crystal	space group	system	functional	remark	result
rock-salt barium oxide	No. 225	(001) biaxial strain, ε∥ = +1%, ε⊥ = 0	DFT-PBEsol	-	strain energy per atom 2.103 meV/atom; mean in-plane stress σ∥ (positive = tensile) 1.735 GPa
InGaS3	Cmc21	+1.5% biaxial strain in the (010) plane	PET-OMat-S+D3(BJ) (machine-learned potential)	-	strain energy per atom 3.929 meV/atom; mean in-plane stress σ∥ (positive = tensile) 1.845 GPa
Ca4OS3	Pmn21	+3.6% shear strain between [100] and [010]	DFT (r2SCAN)	-	strain energy per atom 0.247 meV/atom; shear stress 0.087 GPa
Zn2Mg2SSe3	No. 156	[11-20] axis strained by +2%, remaining dimensions unchanged	SevenNet-0 (machine-learned potential)	-	strain energy per atom 2.306 meV/atom; stress along the uniaxial loading direction (positive for tension) 1.491 GPa
L12 CuAu3	-	under +3.6% shear between [110] and [001]	hybrid DFT (HSE06)	-	strain energy per atom 1.990 meV/atom; shear stress 1.339 GPa
LiNbO3-type MgTiO3	R3c	+2% biaxial strain in the (10-10) plane	LDA+U	-	strain energy per atom 7.944 meV/atom; mean in-plane stress σ∥ (positive = tensile) 6.430 GPa
3R-tungsten disulfide	No. 160	under +6.75% shear between [11-20] and [0001]	rVV10	-	strain energy per atom 3.757 meV/atom; shear stress 0.933 GPa
ZnHgCd2Se4	No. 8	-1.6% biaxial strain parallel to (001)	DFT-PBEsol	-	strain energy per atom 2.759 meV/atom; mean in-plane stress σ∥ (positive = tensile) -1.038 GPa
Ba3SrNb2O9	P-3m1	-4.5% biaxial strain in the (10-10) plane, other dimensions held	DFT-PBEsol	-	strain energy per atom 49.94 meV/atom; mean in-plane stress σ∥ (positive = tensile) -13.24 GPa
Sc2TeSe	P-6m2	+3% uniaxial strain along [0001]	PET-OMAD-S (machine-learned potential)	-	strain energy per atom 3.953 meV/atom; stress along the uniaxial loading direction (positive for tension) 1.832 GPa
IrN2	P21/c	-2.4% uniaxial strain along [010]	SevenNet-l3i5 (machine-learned potential)	-	strain energy per atom 8.895 meV/atom; stress along the uniaxial loading direction (positive for tension) -12.72 GPa
PbZnP2	No. 122	+1% biaxial strain parallel to (001)	DFT (LDA)	-	strain energy per atom 1.561 meV/atom; mean in-plane stress σ∥ (positive = tensile) 1.056 GPa
PtTaSe3Te	No. 8	-3.6% biaxial strain parallel to (100)	vdW-DF-cx	-	strain energy per atom 25.44 meV/atom; mean in-plane stress σ∥ (positive = tensile) -4.913 GPa
OsThH6	No. 166	+2% biaxial strain parallel to (10-10)	DFT-PBEsol	-	strain energy per atom 4.275 meV/atom; mean in-plane stress σ∥ (positive = tensile) 3.995 GPa
Al2NP	Pmc21	-4.5% uniaxial strain along [010], other dimensions held	DFT-PBEsol	-	strain energy per atom 20.01 meV/atom; stress along the uniaxial loading direction (positive for tension) -9.698 GPa
Ga4C3	R-3m	+0.8% biaxial strain in the (0001) plane	DFT-PBEsol	-	strain energy per atom 1.947 meV/atom; mean in-plane stress σ∥ (positive = tensile) 3.134 GPa
Al5Ga2P4Sb3	No. 160	+4.5% biaxial strain parallel to (11-20)	PBE0+SOC	-	strain energy per atom 44.85 meV/atom; mean in-plane stress σ∥ (positive = tensile) 6.356 GPa
ordered Mg0.25Zn0.75O	No. 65	ε_[100] = -2.4%, uniaxial	DFT (r2SCAN)	-	strain energy per atom 4.069 meV/atom; stress along the uniaxial loading direction (positive for tension) -5.757 GPa
Zn2Mg2BeTe5	No. 160	ε_[1-100] = -2.4%, uniaxial	DFT (r2SCAN)	-	strain energy per atom 2.975 meV/atom; stress along the uniaxial loading direction (positive for tension) -1.344 GPa
ordered Ga0.5Al0.5N	No. 160	+2% biaxial strain parallel to (10-10)	PET-OMat-S (machine-learned potential)	-	strain energy per atom 10.45 meV/atom; mean in-plane stress σ∥ (positive = tensile) 7.305 GPa
chalcopyrite magnesium silicon arsenide	-	-1.5% biaxial strain parallel to (001)	SevenNet-l3i5+D3(BJ) (machine-learned potential)	-	strain energy per atom 1.795 meV/atom; mean in-plane stress σ∥ (positive = tensile) -0.826 GPa
AlGa4BN6	No. 146	ε_[0001] = +1%, uniaxial	MACE-MPA-0 (machine-learned potential)	-	strain energy per atom 0.905 meV/atom; stress along the uniaxial loading direction (positive for tension) 2.837 GPa
Sn4SSeTe2	R3m	+3.6% biaxial strain in the (11-20) plane, other dimensions held	DFT-PBEsol	doubtful: the cells may differ in a second way, such as a distortion that only some of them made, so their differences needn't come from the stated change	strain energy per atom 18.46 meV/atom
Hf2S3Se	Pm	-2.25% biaxial strain in the (100) plane	rVV10	-	strain energy per atom 11.85 meV/atom; mean in-plane stress σ∥ (positive = tensile) -3.714 GPa
4H-silicon carbide	-	ε_[11-20] = +1.6%, uniaxial	DFT (r2SCAN)	-	strain energy per atom 3.975 meV/atom; stress along the uniaxial loading direction (positive for tension) 7.709 GPa
Zn2Cu	P4/nmm	-1.2% biaxial strain in the (001) plane	PET-OMat-S (machine-learned potential)	-	strain energy per atom 0.318 meV/atom; mean in-plane stress σ∥ (positive = tensile) -0.209 GPa
Ga3InPAs3	No. 160	ε_[1-100] = +1%, uniaxial	DFT (r2SCAN)	-	strain energy per atom 0.801 meV/atom; stress along the uniaxial loading direction (positive for tension) 1.091 GPa
indium nitride	-	ε_[11-20] = -2.4%, uniaxial	vdW-DF2	-	strain energy per atom 4.503 meV/atom; stress along the uniaxial loading direction (positive for tension) -3.461 GPa
BaSeBr	No. 71	ε_[010] = -3%, uniaxial	DFT (r2SCAN)	-	strain energy per atom 2.460 meV/atom; stress along the uniaxial loading direction (positive for tension) -0.729 GPa
NiPtCu8	P4/m	+1.6% biaxial strain in the (001) plane, other dimensions held	PET-MAD-S 1.6 (machine-learned potential)	-	strain energy per atom 5.664 meV/atom; mean in-plane stress σ∥ (positive = tensile) 4.668 GPa
V2MoO8	Cmm2	-2.25% uniaxial strain along [010], other dimensions held	MACE-MPA-0 (machine-learned potential)	-	strain energy per atom 5.315 meV/atom; stress along the uniaxial loading direction (positive for tension) -5.363 GPa
t-selenium	-	[0001] axis strained by +3%, remaining dimensions unchanged	rev-vdW-DF2	-	strain energy per atom 6.269 meV/atom; stress along the uniaxial loading direction (positive for tension) 2.576 GPa